Calculated properties

| Crystal | Space group | Functional | Result |
|---|---|---|---|
| trigonal Fe$_{2}$K$_{3}$Cl$_{9}$ | P-3m1, no. 164 | r2SCAN+U+rVV10 | minimum Fe–Cl interatomic distance 2.28 Å; minimum K–Cl interatomic distance 3.40 Å |
| monoclinic Y$_{4}$Te$_{3}$Se$_{2}$S$_{2}$ | C2/m, no. 12 | r2SCAN+rVV10 | minimum Y–S interatomic distance 2.73 Å; shortest Te–Te distance 2.79 Å; minimum Y–Se interatomic distance 2.79 Å; minimum Y–Te interatomic distance 3.08 Å |
| FeNiP | P-62m | DFT (r2SCAN) | elastic stiffness constant C$_{11}$ 283 GPa; elastic stiffness constant C$_{12}$ 128 GPa; elastic stiffness constant C$_{13}$ 119 GPa; elastic stiffness constant C$_{33}$ 238 GPa; elastic stiffness constant C$_{44}$ 84.0 GPa |
| tetragonal Al$_{6}$AuPtLa$_{2}$ | P4mm, no. 99 | DFT (r2SCAN) | theoretical bandgap 0.00 eV |
| orthorhombic ZnScY$_{2}$ | Imm2, no. 44 | DFT (r2SCAN) | elastic stiffness constant C$_{11}$ 96.8 GPa; elastic stiffness constant C$_{12}$ 31.3 GPa; elastic stiffness constant C$_{13}$ 33.5 GPa; elastic stiffness constant C$_{22}$ 104 GPa; elastic stiffness constant C$_{23}$ 21.2 GPa; elastic stiffness constant C$_{33}$ 105 GPa |
| monoclinic ZrSi$_{2}$O$_{6}$ | C2/c, no. 15 | DFT (r2SCAN) | elastic stiffness constant C$_{11}$ 170 GPa; elastic stiffness constant C$_{12}$ 82.9 GPa; elastic stiffness constant C$_{13}$ 40.2 GPa; elastic stiffness constant C$_{22}$ 182 GPa; elastic stiffness constant C$_{23}$ 59.5 GPa; elastic stiffness constant C$_{33}$ 191 GPa |
| Ca3RuGa3 | C2/m | DFT (r2SCAN) | width of the hyperbolic region 0.00 eV; avg. Im ε$_{inter}$ for λ from 800 to 2500 nm 29 |
| TaCoGa | P-6m2 | DFT (r2SCAN) | average volume per atom 14.0 Å3/atom |
| ErS2 | P4/nmm | DFT (r2SCAN) | real part of the dielectric function at 633 nm -0.80; imaginary relative permittivity (2nk) at 633 nm 1.3 |
| orthorhombic RuZnTlF$_{6}$ | Imma, no. 74 | DFT (r2SCAN) | electric field gradient V$_{zz}$ at Tl -3.16 ×10²¹ V/m²; EFG asymmetry parameter η at the Tl site 0.49; electric field gradient V$_{zz}$ at Zn -3.91 ×10²¹ V/m²; EFG asymmetry parameter η at the Zn site 0.37; size of the Zn NMR quadrupolar coupling C$_{Q}$ 11.5 MHz; maximum zinc nuclear quadrupole resonance (NQR) frequency 3.37 MHz |
| tetragonal Al$_{2}$PtIrMn$_{2}$Ti$_{2}$ | P-4m2, no. 115 | r2SCAN+SOC | MAE density 2.11 MJ/m³; MAE 1.5 meV per magnetic atom |
| K2PaSbO6 | P4/mmm | DFT (r2SCAN) | average volume per atom 14.5 Å3/atom |
| trigonal Hf$_{6}$O | P-31m, no. 162 | DFT (r2SCAN) | real part of the dielectric function at 633 nm 7.1; imaginary relative permittivity (2nk) at 633 nm 21 |
| Pd8Au | I4/mmm | DFT (r2SCAN) | L* value 86; a* coordinate in CIELAB color space 0.00; CIE b* 4; CIELAB chroma 4 |
| monoclinic C$_{8}$H$_{8}$K$_{2}$O$_{8}$Zn | C2/c, no. 15 | hybrid DFT (HSE06) | theoretical minimum direct band gap 6.60 eV; theoretical band gap including spin-orbit coupling 6.55 eV |
| orthorhombic InTiSc | Cmcm, no. 63 | DFT (r2SCAN) | avg. Bader vol. (Sc) 13.4 Å³; avg. Bader vol. (Ti) 17.5 Å³; avg. Bader vol. (In) 31.7 Å³ |